Calculated properties

Compound; Symmetry; System; Theory; Remark; Result
ruthenium (Ru); #194; C_i–S_Ru defect pair, 96-site cell, 3.68 Å separation, no common host neighbours, C with 6 Ru neighbours; PBEsol on rescaled r²SCAN geometries; "not checked against measurements; the interaction reaches far, so further shells and periodic images may matter"; pair binding energy (positive when binding is favorable) 0.191 eV
one-layer GaInSeTe₂ sheet isostructural with α-In₂Se₃, atomic layers Te-Ga-Se-In-Te counted from the bottom; -; initialized polar with the tetrahedrally coordinated metal underneath the octahedrally coordinated one, then relaxed; r²SCAN+rVV10; -; in-plane lattice parameter a 4.159 Å
alpha-Al2O3; R-3c; Y on Al's site next to Y on Al's site, charge -1, spin 1/2, about C1 symmetry, nucleus: Y with 7 O at 2.09 to 3.02 Å, part of the defect, 3.25 Å from the atom with the most spin; DD-PBE0 on HSE06 geometries; "hardly checked against measurements for such a metal; the orbital term is left out, and may be large; the isotropic part lacks core polarization"; "isotropic part of the ⁸⁹Y hyperfine tensor -25.6 MHz; anisotropic ⁸⁹Y hyperfine parameter b (A∥ = a + 2b) -3.29 MHz"
OH-terminated α-cristobalite SiO₂(101) with 4.9 single Si-OH groups per nm²; -; "band of the Mo-O stretch of OH bonded to Mo (mixed with the motion of the slab's own bonds; one mode per cell) at the reacting site after the step O-MoCl4* + H2O → O-MoCl3(OH)* + HCl (earlier: MoCl5 binds at O-H and loses Cl as HCl), computational cell 1.6 nm² in area"; r²SCAN+rVV10; "the product may have lower forms; less sure, as it couples to atoms that were held"; contribution of the assigned motion to the band 73 %
rutile GeO₂ (P42/mnm) with Hf at 4.17% of the Ge positions and a dopant density of 1.5 × 10²¹ /cm³; -; non-SOC calculation, ordered array of neutral impurities, host at its undoped r2SCAN lattice constants; LAK on r²SCAN geometries; the same calculation in HSE06 missed its lab check; calculated change in the gap between the host-like VBM and CBM on doping 0.222 eV
Si(100)-(2×1), with one OH and one H on each dimer, and every OH on the same side of the row; -; Si atom (bonded to 2 F, and to O of the surface) of intact adsorbed SiF2, coverage 0.85 per nm²; PBEsol ΔSCF on r²SCAN+rVV10 geometries; "its lab check passed, but had no case like this; the surface is metastable, as it has a lower form; at best metastable, as a reacted form is lower"; "Si 2p3/2 BE (vs. E_vac of the adsorbate-free surface, one-point calibration to experiment) 106.51 eV; silicon 2p3/2 core-electron binding energy shift (ΔCEBE) from the same level in the substrate 2.80 eV"
Zr-substituted 2H-MoSe₂ (P63/mmc, 4.17% of Mo replaced, N_Zr = 6.7×10²⁰ cm⁻³); -; ordered uncharged dopants in a bulk layered crystal, r2SCAN+rVV10-optimized lattice of the undoped material, spin-orbit effects ignored; LAK on r²SCAN+rVV10 geometries; "not checked against measurements; one dopant per cell can't show mixed charge states"; number of mobile holes per impurity atom 2
gallium arsenide (GaAs); -; chromium on the gallium site, charge 0, spin 3/2, about C3v symmetry, nucleus: Cr with 4 As at 2.46 to 2.47 Å, part of the defect and with the most spin; HSE06; "transition-metal guests' couplings missed their lab check; the orbital term is left out, and may be large"; "Fermi contact hyperfine coupling of ⁵³Cr 13.1 MHz; axial part (A∥ − A_iso)/2 of the ⁵³Cr hyperfine tensor -4.09 MHz"
trinickel silicide (Ni₃Si); #221; Wᵢ diffusion; RPBE on r²SCAN geometries; not checked against measurements; "3D migration barrier 1.48 eV; highest saddle-point energy along the W diffusion path relative to bulk W 5.89 eV"
anatase titanium dioxide; -; nitrogen on the oxygen site paired with nitrogen on the oxygen site, charge -1, spin 1/2, about C1 symmetry, nucleus: Ti with 2 N at 1.87 to 1.96 Å and 4 O at 1.96 to 2.04 Å, 1.96 Å from the atom with the most spin; HSE06; this charge is never the stable one; "p-projected spin magnetization within the atom's PAW sphere -0.003 electrons; Nd↑ − Nd↓ in the atom's PAW sphere -0.049 electrons"
wurtzite GaN; P63mc; Be on Ga's site, charge 0, spin 1/2, about C3v symmetry, nucleus: N with 3 Ga at 1.94 Å, with the most spin; HSE06; -; p-projected spin magnetization within the atom's PAW sphere 0.513 electrons
monoclinic HfO2; P21/c; W on Hf's site next to a vacancy of O, charge -1, spin 3/2, on the O site with 3 Hf at a mean 2.08 Å, about C1 symmetry, nucleus: O with 2 Hf at 2.03 to 2.13 Å and 1 W at 2.07 Å, 2.07 Å from the atom with the most spin; r²SCAN on HSE06 geometries; -; "electric quadrupole interaction constant eQV_zz/h of O-17 -2.14 MHz; net spin within the atom's Voronoi cell 0.127 electrons"
aluminum nitride (AlN); -; nitrogen-site vacancy paired with silicon on the aluminum site, charge state -3, total spin 1/2, point group approx. Cs; PBEsol on HSE06 geometries; -; "total aluminum spin population 0.27 electrons; total nitrogen spin population 0.37 electrons; total silicon spin population 0.36 electrons"
RuAl(110) with 4.0 Cl per nm² on its terrace; -; etch step *RuCl + *Cl → RuCl2(g) (the Ru is an adatom, and takes Cl from the terrace), 1.00 nm² cell; r²SCAN+rVV10; "its electronic state is in doubt; r2SCAN+rVV10's magnetism here may be an artefact"; ZPE correction to Ea -0.03 eV
SiC; P63mc; wurtzite structure, in tension along [2-1-10], other stresses relaxed; r2SCAN; -; "interatomic distance of the most elongated Si-C neighbor pair at 12.5% strain in tension 2.004 Å; interatomic distance of the most elongated Si-C neighbor pair at 15% strain in tension 2.031 Å; interatomic distance of the most elongated Si-C neighbor pair at 17.5% strain in tension 2.060 Å; interatomic distance of the most elongated Si-C neighbor pair at 20% strain in tension 2.089 Å; interatomic distance of the most elongated Si-C neighbor pair at 22.5% strain in tension 2.118 Å; interatomic distance of the most elongated Si-C neighbor pair at 25% strain in tension 2.147 Å"
palladium monosilicide (PdSi); #62; free-standing (100) slab, 1.68 nm thick,, 24 atomic layers, Si termination top and bottom, bulk-truncated d12(Si–Pd) = 0.97 Å; PBEsol on rescaled r²SCAN geometries; -; Fermi-level DOS per atom 0.420 states/(eV atom)
bond scission in adsorbed SiH₃CH₂CHCH₂ yielding SiH₂CH₂CHCH₂* + H* on the Ni/Si termination of NiSi(010) (Miller indices for b < a < c); -; -; RPBE//rev-vdW-DF2; not checked against measurements; reaction energy relative to isolated adsorbed species, without coadsorbate interactions -0.30 eV
amorphous InGaZnO_x (In/Ga/Zn molar ratio 1/4/1); -; O atom (bonded to 2 Ga at 1.85 to 1.88 Å), pristine, quenched model 7; r2SCAN; "such values missed their lab check; a learned potential made the glass"; "NQCC C_Q for ¹⁷O 5.80 MHz; η (EFG) 0.20"
near-interface O vacancy with 2 N substituted for 2 O beside it, for amorphous SiO₂ on amorphous InGaZnO₄; -; d_int = 6.4 Å (in a-InGaZnO₄, from interface #1); HSE06; one site in one model; "net spin magnetic moment in charge state +3 1 μ_B; highest Hirshfeld atomic spin density, on N, q = +3 0.64 μ_B"
reaction Rh(acac)(cod)* → Rh(CH3C(O)CHC(CH2)O)(cod)* + H* on Rh(211) precovered with 7.9 NH per nm²; -; 1.78 nm² cell, acac: acetylacetonate, cod: 1,5-cyclooctadiene; RPBE//rev-vdW-DF2; "the clean surface was searched harder than the layer; it binds differently on the clean surface"; coverage-induced shift of the transition-state energy from its clean-surface value, both relative to the gas phase 1.42 eV
O-bound H⁺ at the 180° DW on (110) in o-Hf₀.₅Zr₀.₅O₂ (Pca2_1); -; tetragonal pattern inverted, polar layers aligned, layer-by-layer cation ordering along c, defect charge q = +1, located at (0.25, 0.75, 0.25) of the non-polar parent cell, 3-coordinate O site, one defect per 74 Å² of wall; r²SCAN+rVV10; -; "minimum H bond length at the lowest-energy domain-wall site 0.98 Å; Bader charge on H at the lowest-energy domain-wall site 0.59 e; shortest bond distance around H in the more stable domain 0.97 Å; net atomic charge of H from Bader analysis, preferred domain 0.57 e"
β-Si₃N₄(0001) surface terminated with 6.0 F and 6.0 NH per nm²; -; ligand transfer F* + HBr → Br* + HF, which hands Br to a top Si atom (originally bonded to 3 N and 1 F), periodic surface cell, 1.50 nm² in area; RPBE//r²SCAN+rVV10; not checked against measurements; "reactant adsorption energy before reaction (negative means binding) 0.11 eV; reaction energy from the separated reactants to the separated products 0.79 eV; reaction energy from the separated reactants to the adsorbed products, before desorption 0.87 eV; E_des(product) -0.08 eV"
zirconium nitride (ZrN); #225; Beᵢ diffusion; r2SCAN; -; "beryllium Bader net charge in the minimum-energy state 1.65 e; Be magnetic moment in the lowest-energy configuration 0 μ_B; relaxation volume in the lowest-energy state 7.7 Å3; d_min(Be-N) in the lowest-energy configuration 1.78 Å; d_min(Be-Zr) in the lowest-energy configuration 2.27 Å"
polar orthorhombic (Pca21) HfO₂ with Sn on 6.25% of the cation sites; -; 0% biaxially strained (111) film, disorder represented by a single Hf₃₀Sn₂O₆₄ SQS, concerted polarization flip via Pbcm as the oxygens pass between cations from one side of their plane to the other; r²SCAN+rVV10; not checked against measurements; "polarization switching barrier 169.6 meV per formula unit; energy offset of the reversed-polarization state from the starting state, without dopant migration 0.1 meV per formula unit; spontaneous polarisation along c, taken as half the switched charge 69.6 μC/cm²; spontaneous polarization Ps perpendicular to the film plane 40.6 μC/cm²"
clean Al(111) surface; -; "Si atom (in SiH2; bonded to 2 H, and to 3 Al of the surface) of the adsorbed product of the step SiH2Cl* → SiH2* + Cl* (earlier: SiH2Cl2 dissociates at its bond to Cl), surface concentration Γ = 0.91 nm⁻²"; RPBE ΔSCF on r²SCAN+rVV10 geometries; "not checked against measurements; the product may have lower forms"; Si 2p3/2 CLS (reference: Si bonded to 2 H and 2 Cl in SiH₂Cl₂ gas, adsorbate-free surface WF added) -5.41 eV
gallium zinc oxide (amorphous, 2 Ga per 1 Zn); -; O atom (bonded to 3 Zn at 1.83 to 1.89 Å), pristine, quenched model 6; HSE06 on r²SCAN geometries; "such values missed their lab check; a learned potential made the glass"; NQCC C_Q for ¹⁷O 4.14 MHz
surface reaction PFO_ads → PO_ads + F_ads on single-crystal Pt(111); -; -; optB88-vdW//rev-vdW-DF2; the same calculation in rev-vdW-DF2 missed its lab check; activation energy (Ea) relative to the adsorbed reactant state 1.07 eV
MgZn₃Se₄; #215; bismuth on the zinc site, atomically ordered alloy; DD-RSH-CAM; a lower state may be missing; luminescence band width at room temperature for capture of a hole by the defect with charge 0 0.49 eV
clean Cu(111) surface; -; "surface Cu atom (bonded to 9 Cu, and to Mo of the adsorbate; 0.2 Å below the adsorbate-free surface's top heavy atom) beside the adsorbed product of the step MoF6 → MoF5* + F*, surface concentration Γ = 1.14 nm⁻²"; RPBE ΔSCF on r²SCAN+rVV10 geometries; "its lab check passed, but had no case like this; may be in another magnetic state; the product may have lower forms"; "EB(Cu 2p3/2) (EF = 0, calibrated to one experimental line) 932.66 eV; copper 2p3/2 core-electron binding energy shift (ΔCEBE) from the same level in the substrate -0.15 eV"
F-terminated bixbyite Y₂O₃(111) (3.1 F nm⁻²); -; reaction Y(NMe2)* + 2 F* → Y vacancy + YF2(NMe2)(g) at a top Y atom (originally bonded to 3 O and 3 F), periodic surface cell, 1.94 nm² in area; HSE06-D3(BJ)//r²SCAN+rVV10; not checked against measurements; energy change on desorption of the etch product 7.98 eV
acid hydrolysis of the Si–O bond in SiF₃-OSn(OH)₃ (tin silicate cluster model) with H₃O⁺ in aqueous solution; -; 3 added explicit waters, c(etchant) = 1 mol/L, along the associative path; r²SCAN-D4/SMD//B3LYP-D4; "this method missed its lab check; a structure keeps a stray imaginary mode; includes the metal's uptake of water; the metal may hold too few waters; forms with a further bridge, which can be much lower, were left out"; free energy at 25 °C of the second activated complex (2 hydrogen transfers) relative to the sum of the individual reactant free energies -4.1 kJ mol⁻¹
BP (F-43m) with C on 3.12% of the P sites (1.3×10²¹ cm⁻³); -; periodic array of neutral dopants, at the undoped r2SCAN lattice, no spin-orbit coupling; TASK on r²SCAN geometries; the same calculation in HSE06 missed its lab check; calculated change in the gap between the host-like VBM and CBM on doping -0.005 eV